r²SCAN+rVV10 run on pristine monoclinic ZrO₂(-111), top Zr atom (originally bonded to 6 O) carrying 2 tfac (the surface has 2 H on its O atoms; tfac = trifluoroacetylacetonate), in-plane supercell area: 1.33 nm2 (remark: a state may be metastable) finished: Zr atom outward displacement = 0.03 Å
r2SCAN meta-GGA run on amorphous In-Ga-Zn oxide (In:Ga:Zn = 1:4:1), Zn atom (bonded to 5 O; 3.19 Å from the defect) at an O vacancy holding one H (charge +1; as H on metal; the missing O was bonded to 1 In, 2 Ga and 1 Zn; nearest metals Ga at 1.8 Å, In at 2.3 Å, Ga at 2.8 Å, Zn at 2.9 Å and Zn at 3.2 Å) (remark: such values missed their lab check; a learned potential made the glass) finished: QCC C_Q for Zn-67 = -16.6 MHz, asymmetry parameter η of the electric field gradient tensor = 0.27
r2SCAN meta-GGA run on 4H-SiC, defect pair of As replacing Si and S replacing C, polytype 4H, defect charge +1, positions: Si (4-fold C coordination, 1.89-1.90 Å) and C (4-fold Si coordination, 1.88-1.90 Å) (remark: such values missed their lab check) finished: C 1s ΔBE (initial state, defective minus perfect crystal, 3-atom average at 2.3 Å from the defect center) = 0.87 eV, Si 2p ΔBE (initial state, defective minus perfect crystal, 3-atom average at 2.9 Å from the defect center) = 0.92 eV, C 1s ΔBE (initial state, defective minus perfect crystal, 4-atom average at 3.4 Å from the defect center) = 0.57 eV, Si 2p ΔBE (initial state, defective minus perfect crystal, 3-atom average at 3.6 Å from the defect center) = 0.32 eV, C 1s ΔBE (initial state, defective minus perfect crystal, 3-atom average at 4.1 Å from the defect center) = 0.20 eV
optB88-vdW//rev-vdW-DF2 run on splitting of chemisorbed HCl into chlorine and hydrogen adatoms on Mo(110) pre-covered by chlorine at 8.0 atoms/nm², periodic surface cell of 1.12 square nanometres (remark: the same calculation in rev-vdW-DF2 missed its lab check on clean surfaces' barriers; an adsorbed state may be short-lived; the layer rearranges into a higher form than its reference, and a lower one may exist; the saddle is mainly another motion than the bond's breaking) finished: activation energy from the adsorbed reactant = 0.40 eV
r²SCAN with semicore states run on amorphous oxide with a metal composition of In:Ga:Zn = 1:1:4, O atom (bonded to 4 Zn at 1.95 to 2.05 Å), non-defective cell, melt-quench realization 6 (remark: such values missed their lab check; a learned potential made the glass) finished: NQCC C_Q for ¹⁷O = 2.21 MHz
HSE06-D3(BJ)//r²SCAN+rVV10 run on β-Si₃N₄(0001) passivated by 6.0 OH and 6.0 NH per nm², etch step (*N)2(*NH)SiF + HF(g) + NH3(g) → (*N)2SiF2···*NH2 + NH3(g) (HF adding across the Si-N back bond (to *NH), with NH3 as the proton's relay), in-plane supercell area: 1.50 nm2 (remark: not checked against measurements; the surface is metastable, as it has a lower form) finished: energy of the separated products relative to the separated reactants = 0.33 eV, reaction energy with products still adsorbed, relative to the separated reactants = -0.53 eV, energy change on desorption of the gaseous product = 0.87 eV
transition-state theory on r²SCAN+rVV10 run on single Fe adatom at a densely packed step edge of Cu(100) (remark: this method missed its lab check on barriers) finished: k_hop,down per path (T = 25 °C) = 0.00045 s⁻¹, k_hop,down per path (T = 100 °C) = 0.75 s⁻¹, k_hop,down per path (T = 250 °C) = 3500 s⁻¹, k_hop,down per path (T = 400 °C) = 380000 s⁻¹
ωB97M-V//ωB97X-D3(BJ) run on exchange reaction RuH₂(O)F₂(g) + SiH₄(g) → RuH₃(O)F(g) + SiH₃F(g) (remark: not checked against measurements; a species has a lower, rearranged form) finished: ΔH_rxn at 298 K = -157.3 kJ mol⁻¹, reaction Gibbs energy ΔrG at 100 °C and 1 bar = -162.4 kJ mol⁻¹, reaction Gibbs energy ΔrG at 200 °C and 1 bar = -163.7 kJ mol⁻¹, reaction Gibbs energy ΔrG at 300 °C and 1 bar = -164.8 kJ mol⁻¹, reaction Gibbs energy ΔrG at 400 °C and 1 bar = -166.0 kJ mol⁻¹